WB6O12 (space group No. 148); r2SCAN, with faces that a learned potential relaxed and DFT didn't; 5 nm particle formation energy from slabs optimized with a machine learning potential rather than DFT: -2.396 eV atom⁻¹
LiMgHf2HgB7(0001) surface (space group No. 164); r2SCAN; work function: 3.98 eV
Rb2SnTe4 (space group No. 2); r2SCAN+rVV10; formation enthalpy: -0.68 eV atom⁻¹
SrSnF6 (space group R-3); a fit to the RPA's screening (on r2SCAN's bands); range-separation parameter: 1.48 Å⁻¹
CsLaTh2O6 (space group No. 12); HSE06; formation enthalpy: -3.43 eV atom⁻¹
La2MnO4 (space group P42/ncm), (100) surface, another cut; r2SCAN+U; E_surf: 0.83 J/m^2
cubic SrVO3 (space group Pm-3m); HSE06; formation enthalpy: -2.88 eV atom⁻¹
SrBe2N2(001) surface (space group No. 140); r2SCAN (remark: about 2.5 eV more on a face of like energy); semilocal ionization energy: 1.31 eV; χ (semilocal DFT): -1.02 eV
LaB2 (space group No. 191); r2SCAN; net magnetic moment μ: 0.00 μB/atom
NbMnCo3Si (space group No. 160); r2SCAN; mass per unit volume: 7.90 g/cm³; decomposition energy (negative if stable): 76 meV atom⁻¹; crystal binding energy relative to isolated atoms: 5.08 eV atom⁻¹; density of states at the Fermi level: 0.44 per eV per atom
CsMo3Se3 (space group No. 176); r2SCAN+rVV10; mass per unit volume: 6.14 g/cm³; decomposition energy (negative if stable): -62 meV atom⁻¹; crystal binding energy relative to isolated atoms: 4.68 eV atom⁻¹; vs measured: density 6.15 g/cm³ (X-ray density)
Zn3Be4O7 (space group No. 173); DD-RSH-CAM with spin-orbit coupling; theoretical DD-RSH-CAM direct–fundamental gap difference Eg,dir − Eg: 0.00 eV